Simulation summary

| Compound | Case | Method | Ground-state q_Bader(Ru) [e] | Bader charge on Ru in the core-hole state, including the charge of the hole [e] |
|---|---|---|---|---|
| Ru(0001) slab with H adatoms in threefold fcc sites at full monolayer coverage | surface Ru atom (bonded to 3 H and 9 Ru, and to N of the adsorbate; 0.1 Å above the adsorbate-free surface's top heavy atom) beside intact adsorbed BuNH2, adsorbate coverage of 0.99 per nm² | r2SCAN on r2SCAN+rVV10 geometries | 0.29 | -0.02 |